When EtCOOH adsorbed on Si(100)-(2×1), with one H on each dimer atom (coverage 0.85 per nm², reacted: 1 of its O on 1 Si, 1 of its C on 1 Si, inserted into a surface bond, and in the surface 1 Si-Si bond opened) is calculated with RPBE-D3//r2SCAN+rVV10 (remark: not checked against measurements; other products may be lower), the ΔE_ads, reactive, from the gas phase (exothermic < 0) is -0.26 eV. When the O adatom on β-Si3N4(0001) bearing 6.0 NH2 and 6.0 NH groups per nm² (coverage 0.67 per nm², reacted: NOH2 (with NH2 from the surface, on Si)) is calculated with r2SCAN+rVV10 (remark: not checked against measurements; other products may be lower), the ΔE_ads, reactive, from the gas phase (exothermic < 0) is -3.13 eV. We ran ωB97M-V//r2SCAN+rVV10 on EtNH2 adsorbed on hydroxylated anatase TiO2(001), with 4.7 terminal OH per nm² (coverage 0.78 per nm², reacted: C2H8N (with H from the surface, unbound)) (remark: not checked against measurements; the real surface's reconstruction is left out; other products may be lower) and found that its ΔE_ads, reactive, from the gas phase (exothermic < 0) is -1.14 eV. When HCOOH adsorbate on non-crystalline HfO2 with an areal density of 6.7 OH groups per nm² (coverage 0.84 per nm², reacted: split into CHO2 (on Hf) and H (on O), 1 O-H bond opened) is calculated with r2SCAN+rVV10 (remark: not checked against measurements; one small patch, and a learned potential made the glass; other products may be lower), the ΔE_ads, reactive, from the gas phase (exothermic < 0) is -1.41 eV. When atomic O adsorbed on α-cristobalite SiO2(101) with 4.9 Si-CH3 per nm² (coverage 0.61 per nm², reacted: CH3O (with CH3 from the surface, on Si)) is calculated with ωB97M-V//r2SCAN+rVV10 (remark: not checked against measurements; other products may be lower), the ΔE_ads, reactive, from the gas phase (exothermic < 0) is -5.35 eV. When SiMe3Cl adsorbed on hydroxylated wurtzite ZnO(10-10), with 3.0 terminal OH, 3.0 bridging OH and 3.0 H2O per nm² (coverage 0.75 per nm², reacted: split into SiC3H10O (with OH from the surface, unbound) and Cl (on Zn), 1 Si-Cl bond opened) is calculated with ωB97M-V//r2SCAN+rVV10 (remark: not checked against measurements; other products may be lower), the ΔE_ads, reactive, from the gas phase (exothermic < 0) is -1.40 eV. We ran rev-vdW-DF2 on RuO4 adsorbed on bare Ru(0001) (coverage 0.99 per nm², reacted: split into RuO2 (on Ru) and 2 × O (on Ru), 2 Ru-O bonds opened) (remark: the same calculation in r2SCAN+rVV10 missed its lab check; other products may be lower) and found that its ΔE_ads, reactive, from the gas phase (exothermic < 0) is -5.96 eV. When WCl6 precursor or reactant on an unpassivated α-Al2O3(0001) surface (coverage 0.73 per nm², reacted: split into WOCl5 (with O from the surface, on Al) and Cl (on Al), 1 W-Cl bond opened) is calculated with ωB97M-V//r2SCAN+rVV10 (remark: not checked against measurements; other products may be lower), the ΔE_ads, reactive, from the gas phase (exothermic < 0) is -3.56 eV. We ran r2SCAN+rVV10 on (2,4-dimethylpentadienyl)(ethylcyclopentadienyl)ruthenium adsorbed on bare θ-TaN(0001), ending in Ta (coverage 1.12 per nm², reacted: split into RuC10H15 (on Ta) and C4H5 (on Ta), 4 Ru-C, 1 C-H and 1 C-C bonds opened and 1 Ru-H bond formed) (remark: this method missed its lab check; the surface is metastable, as it has a lower form; other products may be lower) and found that its ΔE_ads, reactive, from the gas phase (exothermic < 0) is -7.48 eV. When the NO/RuAl(110) adsorption system with a bare substrate (coverage 1.00 per nm², reacted: split into N (on Al and Ru) and O (on Al and Ru), 1 N-O bond opened) is calculated with r2SCAN+rVV10 (remark: this method missed its lab check; other products may be lower), the ΔE_ads, reactive, from the gas phase (exothermic < 0) is -5.08 eV. When SiI4 on unpassivated, bare W(110) (coverage 0.88 per nm², reacted: split into Si (on W) and 4 × I (on W), 4 I-Si bonds opened) is calculated with vdW-DF2 (remark: the same calculation in r2SCAN+rVV10 missed its lab check), the ΔE_ads, reactive, from the gas phase (exothermic < 0) is -6.29 eV. We ran vdW-DF2 on ClF3 adsorbed on bare Ir(111) (coverage 0.98 per nm², reacted: split into Cl (on Ir) and 3 × F (on Ir), 3 Cl-F bonds opened) (remark: the same calculation in r2SCAN+rVV10 missed its lab check) and found that its ΔE_ads, reactive, from the gas phase (exothermic < 0) is -6.90 eV. When HCl(ads) on TiN(111) with NH termination, one NH on every next nitrogen lattice site (coverage 1.08 per nm², reacted: split into Cl (unbound) and H (on N), 1 Cl-H bond opened) is calculated with vdW-DF2 (remark: not checked against measurements; an idealized termination; other products may be lower), the ΔE_ads, reactive, from the gas phase (exothermic < 0) is -0.46 eV. We ran ωB97M-V//r2SCAN+rVV10 on Hacac (enol) on bare AlN(10-10) (coverage 1.08 per nm², reacted: split into C5H7O2 (on Al and N) and H (on N), 1 O-H bond opened) (remark: not checked against measurements; other products may be lower) and found that its ΔE_ads, reactive, from the gas phase (exothermic < 0) is -5.31 eV. We ran RPBE-D3//r2SCAN+rVV10 on F2 adsorbate on a bare germanium (100) substrate, p(2×2) buckled-dimer surface (coverage 0.78 per nm², reacted: split into 2 × F (on Ge), 1 F-F bond opened) (remark: the same calculation in r2SCAN+rVV10 missed its lab check) and found that its ΔE_ads, reactive, from the gas phase (exothermic < 0) is -6.86 eV. When CF2 adsorbed on GaN(0001) with NH2 on 3/4 of the top Ga atoms and NH3 on the remaining 1/4 (coverage 0.95 per nm², reacted: CHF2 (with H from the surface, on N)) is calculated with HSE06-D3//r2SCAN+rVV10 (remark: not checked against measurements; the slab has an unscreened polarization field; other products may be lower), the ΔE_ads, reactive, from the gas phase (exothermic < 0) is -2.72 eV. We ran rev-vdW-DF2 on SnI4 on unpassivated, bare Cu(111) (coverage 1.14 per nm², reacted: split into SnI2 (on Cu) and 2 × I (on Cu), 2 I-Sn bonds opened) (remark: the same calculation in r2SCAN+rVV10 missed its lab check) and found that its ΔE_ads, reactive, from the gas phase (exothermic < 0) is -4.75 eV. When SiHCl3-adsorbed hydroxylated bixbyite Y2O3 (111) surface, 3.1 bridging OH groups/nm² (coverage 0.52 per nm², reacted: split into SiHCl2 (on O) and Cl (on Y), 1 Si-Cl bond opened) is calculated with rev-vdW-DF2//r2SCAN+rVV10 (remark: not checked against measurements; other products may be lower), the ΔE_ads, reactive, from the gas phase (exothermic < 0) is -3.13 eV. When Hf(OMe)4 adsorbed on Si0.5Ge0.5(100)-(2×1), with one H on each dimer atom (coverage 0.82 per nm², reacted: its Hf on 1 Ge, 1 of its O on 1 Si, inserted into a surface bond, and in the surface 1 Ge-Si bond opened) is calculated with RPBE-D3//r2SCAN+rVV10 (remark: not checked against measurements; one random arrangement of the alloy; counts from the monomer, though the vapour can be largely dimers; other products may be lower), the ΔE_ads, reactive, from the gas phase (exothermic < 0) is -0.42 eV. When the GaCl3/NiAl(110) adsorption system with a bare substrate (coverage 1.08 per nm², reacted: split into GaCl2 (on Al and Ni) and Cl (on Al and Ni), 1 Ga-Cl bond opened) is calculated with vdW-DF2 (remark: the same calculation in r2SCAN+rVV10 missed its lab check; counts from the monomer, though the vapour can be largely dimers; other products may be lower), the ΔE_ads, reactive, from the gas phase (exothermic < 0) is -1.59 eV.